DFT results

HfZr2SiO8 [I-42m] by hybrid DFT (HSE06) => computed minimum direct band gap 6.206 eV